DFT results

## spinel MgIn₂O₄
r2SCAN meta-GGA results
net spin moment: 0.00 μ_B/atom